Computed values

wurtzite AlN (P63mc), B on Al's site next to a vacancy of N, charge +2, spin 1/2, about Cs symmetry, nucleus: Al with 4 N at 1.88 to 1.98 Å, 3.09 Å from the atom with the most spin by r2SCAN on HSE06 geometries → quadrupole coupling constant CQ(²⁷Al) 4.31 MHz, Voronoi spin population of the atom 0.004 electrons
alpha-Al2O3 (R-3c), interstitial Rh, charge +1, spin 1, about S6 symmetry, nucleus: Al with 6 O at 1.85 to 1.97 Å, 6.61 Å from the atom with the most spin, mean of 6 alike by r2SCAN on HSE06 geometries → quadrupole coupling constant CQ(²⁷Al) 2.02 MHz, Voronoi spin population of the atom 0.000 electrons